Simulation summary

With r2SCAN+rVV10, we obtain for a gain peak (mostly the umbrella of CH3 bonded to Si) in the infrared difference spectrum (after less before, reacting groups only, field normal to the surface, 20 cm-1 line width) of the step O-H* + SiMe3(OEt) → O-SiMe3* + EtOH on a-SiO2 (4.1 OH/nm²) (supercell cross-section 1.5 nm²) (remark: not checked against measurements; one small patch, and a learned potential made the glass; the product may have lower forms) an IR intensity increase ΔI per cell, as one line of the same peak height of 25 km/mol. With r2SCAN+rVV10, we obtain for a gain peak (mostly the Si-H stretch of SiH bonded to three Si) in the infrared difference spectrum (after less before, reacting groups only, field normal to the surface, 20 cm-1 line width) of the step N-H* + SiMe3(NMe2) → N-SiMe3* + HNMe2 on Si(100)-(2×1), with one NH2 and one H on each dimer, and every NH2 on the same side of the row (1.2 nm² cell) (remark: not checked against measurements; this method's intensities are noisy on Si and Ge, and weak ones by twofold or more; the product may have lower forms) an IR intensity increase ΔI per cell, as one line of the same peak height of 16 km/mol. With r2SCAN+rVV10, we obtain for a gain peak (mostly the N-H stretch of hydrogen-bonded NH bonded to Hf and Si) in the infrared difference spectrum (after less before, reacting groups only, field normal to the surface, 20 cm-1 line width) of the step N-H* + Hf(MeCp)2Me(OMe) → N-Hf(MeCp)2(OMe)* + CH4 on (0001) face of beta-Si3N4 carrying 6.0 NH2 sites and 6.0 NH sites per nm² (supercell cross-section 1.5 nm²) (remark: not checked against measurements; the product may have lower forms) an IR intensity increase ΔI per cell, as one line of the same peak height of 60 km/mol.